Calculated properties

calcium praseodymium copper phosphide (CaPr2Cu4P4) (space group C2/m, No. 12) / r2SCAN meta-GGA (remark: only rough, in a semimetal) / ωp,mid/ωp,max (principal values): 0.94